Computed values

According to harmonic transition-state theory on RPBE//rev-vdW-DF2, I loss from SiHI2* to give SiHI* and I* on Si-terminated C49-TiSi2(021) (a axis shortest, b axis longest) (remark: the saddle has no imaginary mode on a rigid slab; the surface itself rearranges) has a log10 of the reverse rate constant in s⁻¹ at 300 °C, per site at unit coverages of 3.6.
At the harmonic transition-state theory on r²SCAN+rVV10//rev-vdW-DF2 level, SiH3OC(CH3)(CHC(CH3)(O))* → acac* + SiH3* on Ni(111) (acac: acetylacetonate) (remark: the same calculation in rev-vdW-DF2 missed its lab check on barriers; the path may rise further; it probably has a faster way to split; only an estimate, as no saddle converged) shows a log10 of the reverse rate constant in s⁻¹ at 300 °C, per site at unit coverages of -7.9 and a log10 γ at 300 °C, γ = reaction probability per gas-surface collision of 0.0.
At the harmonic transition-state theory on optB88-vdW//rev-vdW-DF2 level, I atom transfer from adsorbed SiI3 to the Si-terminated (112) surface of tetragonal MoSi2, leaving SiI2* (remark: the same calculation in rev-vdW-DF2 missed its lab check on barriers; a pose with a barely broken bond is lower) shows a log10 of the reverse rate constant in s⁻¹ at 300 °C, per site at unit coverages of 6.8.
At the harmonic transition-state theory on RPBE//rev-vdW-DF2 level, the reaction SiI3OC(CH3)(CHC(CH3)(O))* → SiI2OC(CH3)(CHC(CH3)(O))* + I* on Si-terminated PtSi(011) (axes b < a < c) (remark: the barrier may be too low, as DFT didn't follow the whole path) shows a log10 of the reverse rate constant in s⁻¹ at 300 °C, per site at unit coverages of -0.1 and a log10 γ at 300 °C, γ = reaction probability per gas-surface collision of -0.4.
At the harmonic transition-state theory on r²SCAN+rVV10//rev-vdW-DF2 level, the surface reaction MoO(CH3)Cl3(ads) + H(ads) → MoOCl3(ads) + CH4(ads) on Mo(110) (remark: the same calculation in rev-vdW-DF2 missed its lab check on barriers; only an estimate, as no saddle converged; a reactant or product has no intact minimum) shows a log10 of the reverse rate constant in s⁻¹ at 300 °C, per site at unit coverages of 1.6.
According to harmonic transition-state theory on r²SCAN+rVV10//rev-vdW-DF2, the surface reaction N2H4(ads) + Cl(ads) → NH2NH(ads) + HCl(ads) on Ir(111) (remark: the same calculation in rev-vdW-DF2 missed its lab check on barriers) has a log10 of the reverse rate constant in s⁻¹ at 300 °C, per site at unit coverages of 9.2.
At the harmonic transition-state theory on rev-vdW-DF2 level, the reaction SiBr2I2* → SiBrI2* + Br* on Si-terminated tetragonal WSi2(112) (remark: this method missed its lab check on barriers) shows a log10 of the reverse rate constant in s⁻¹ at 300 °C, per site at unit coverages of 0.8 and a log10 γ at 300 °C, γ = reaction probability per gas-surface collision of 0.0.
At the harmonic transition-state theory on RPBE//rev-vdW-DF2 level, surface decomposition of MoO(OH)Cl2* to MoO2Cl2* + H* on the Si termination of Mo5Si3(110) (remark: a lower path, on which other bonds change too, may exist; the barrier may be far too high, as the path may not begin at the reactant's lowest pose) shows a log10 of the reverse rate constant in s⁻¹ at 300 °C, per site at unit coverages of 4.1.
According to harmonic transition-state theory on r²SCAN+rVV10//rev-vdW-DF2, the surface reaction Al(CH3)2* + TiF4* → Al(CH3)2F* + TiF3* on the Al-terminated γ-TiAl(110) surface (remark: the same calculation in rev-vdW-DF2 missed its lab check on barriers; the energy of spin polarization is rev-vdW-DF2's; the slab's lower magnetic state isn't used) has a log10 of the reverse rate constant in s⁻¹ at 300 °C, per site at unit coverages of 11.0.
At the harmonic transition-state theory on r²SCAN+rVV10//rev-vdW-DF2 level, the reaction AlH2(N(CH3)3)* → AlH2* + N(CH3)3* on Rh(111) (remark: the same calculation in rev-vdW-DF2 missed its lab check on barriers; a bond is so stretched that an adsorbate may be little more than its pieces; the slab's lower magnetic state isn't used) shows a log10 of the reverse rate constant in s⁻¹ at 300 °C, per site at unit coverages of 5.4.
According to harmonic transition-state theory on rev-vdW-DF2, the elementary step AlI3* + CuI* → AlI4* + Cu* on Al-terminated θ-CuAl2(001) (remark: this method missed its lab check on barriers; an adsorbate has partly split; the surface itself rearranges; further bonds break past the saddle) has a log10 of the reverse rate constant in s⁻¹ at 300 °C, per site at unit coverages of 6.3.
According to harmonic transition-state theory on r²SCAN+rVV10//rev-vdW-DF2, the reaction MoO(HCl)(NH)Cl2* → MoO(NH)Cl2* + HCl* on Mo/N-terminated β-Mo2N(001) (remark: the same calculation in rev-vdW-DF2 missed its lab check on barriers; a lower minimum than the products' lies just after the saddle; only an estimate, as no saddle converged) has a log10 of the reverse rate constant in s⁻¹ at 300 °C, per site at unit coverages of 9.4.
According to harmonic transition-state theory on RPBE//rev-vdW-DF2, the reaction cyclo[C(CH3)(NCH3)N(CH3)Si]* → SiN(C(CH3)(NCH3))(CH3)* on Ru(10-11) (remark: DFT didn't follow the whole path) has a log10 kr (s⁻¹) for the reverse reaction at 300 °C of 6.2.
At the harmonic transition-state theory on RPBE//rev-vdW-DF2 level, the surface dissociation step CO(ad) → C(ad) + O(ad) on CoSi(100), Co/Si termination (remark: the surface itself rearranges) shows a log10 of the reverse rate constant in s⁻¹ at 300 °C, per site at unit coverages of 4.7.
According to harmonic transition-state theory on RPBE//rev-vdW-DF2, formation of cyclo[C(CH2CH3)CH2CH2CH2CH2]* and H* from cyclo[CH(CH2CH3)CH2CH2CH2CH2]* on the CoAl(110) facet with Al/Co termination has a log10 of the reverse rate constant in s⁻¹ at 300 °C, per site at unit coverages of 7.4 and a log10 γ at 300 °C, γ = reaction probability per gas-surface collision of -19.1.
According to harmonic transition-state theory on RPBE//rev-vdW-DF2, SiH3N(C(CH3)(NCH3))(CH3)(a) fragmentation to SiH2N(C(CH3)(NCH3))(CH3)(a) + H(a) on (111)-oriented NiSi2 with a terminating layer of Si (remark: it probably has a faster way to split) has a log10 of the reverse rate constant in s⁻¹ at 300 °C, per site at unit coverages of 4.7 and a log10 γ at 300 °C, γ = reaction probability per gas-surface collision of -10.8.
At the harmonic transition-state theory on rev-vdW-DF2 level, the reaction N(CH3)3* → CH3N(CH2)CH3* + H* on Al-terminated Al3Ti(110) (remark: this method missed its lab check on barriers; a lower minimum than the products' lies just after the saddle) shows a log10 of the reverse rate constant in s⁻¹ at 300 °C, per site at unit coverages of 2.4.
At the harmonic transition-state theory on optB88-vdW//rev-vdW-DF2 level, the reaction Al(CH3)3* + CuCl* → Al(CH3)3Cl* + Cu* on Cu(111) (remark: the same calculation in rev-vdW-DF2 missed its lab check on barriers; the path may rise further; a lower minimum than the products' lies just after the saddle; only an estimate, as no saddle converged) shows a log10 of the reverse rate constant in s⁻¹ at 300 °C, per site at unit coverages of 13.1.
According to harmonic transition-state theory on rev-vdW-DF2, SiH3OC(CH3)(CHC(CH3)(O))* → acac* + SiH3* on the Si-terminated CoSi2(111) surface (acac: acetylacetonate) (remark: this method missed its lab check on barriers) has a log10 of the reverse rate constant in s⁻¹ at 300 °C, per site at unit coverages of 1.5 and a log10 γ at 300 °C, γ = reaction probability per gas-surface collision of -1.3.
According to harmonic transition-state theory on r²SCAN+rVV10//rev-vdW-DF2, the reaction SiI2* → SiI* + I* on Ni/Si-terminated NiSi(111) (remark: the same calculation in rev-vdW-DF2 missed its lab check on barriers; the saddle has no imaginary mode on a rigid slab; the surface itself rearranges; the barrier may be too low, as DFT didn't follow the whole path) has a log10 of the reverse rate constant in s⁻¹ at 300 °C, per site at unit coverages of 4.7 and a log10 γ at 300 °C, γ = reaction probability per gas-surface collision of 0.0.
At the harmonic transition-state theory on r²SCAN+rVV10//rev-vdW-DF2 level, scission of surface-bound Ti(NH3)I3 into surface-bound TiI3 and NH3 on the N/Ti termination of TiN(100) (remark: the same calculation in rev-vdW-DF2 missed its lab check on barriers; the saddle has no imaginary mode on a rigid slab; a lower minimum than the products' lies just after the saddle) shows a log10 of the reverse rate constant in s⁻¹ at 300 °C, per site at unit coverages of 10.1.
At the harmonic transition-state theory on rev-vdW-DF2 level, CH4* → CH3* + H* on Al-precovered Al/Ni-terminated NiAl(110) (12.8 Al/nm²) (simulation cell of 0.94 nm² in the surface plane) (remark: this method missed its lab check on clean surfaces' barriers; the surface itself rearranges) shows a log10 of the reverse rate constant in s⁻¹ at 300 °C, per site at unit coverages of 0.9.
At the harmonic transition-state theory on optB88-vdW//rev-vdW-DF2 level, the reaction Ru(chd)(CO)3* → Ru(cyclo[CH2CHCHCHCHCH])(CO)3* + H* on Al-terminated RuAl(100) (chd: 1,3-cyclohexadiene) (remark: the same calculation in rev-vdW-DF2 missed its lab check on barriers; the barrier may be too low, as DFT didn't follow the whole path) shows a log10 of the reverse rate constant in s⁻¹ at 300 °C, per site at unit coverages of 2.5 and a log10 γ at 300 °C, γ = reaction probability per gas-surface collision of 0.0.
At the harmonic transition-state theory on r²SCAN+rVV10//rev-vdW-DF2 level, the reaction Al(CH3CH(CH2)CH3)3* + Ta(CH3)3Cl2* → Al(CH3CH(CH2)CH3)3Cl* + Ta(CH3)3Cl* on Al-terminated Al3Ta(110) (remark: the same calculation in rev-vdW-DF2 missed its lab check on barriers) shows a log10 of the reverse rate constant in s⁻¹ at 300 °C, per site at unit coverages of -2.1.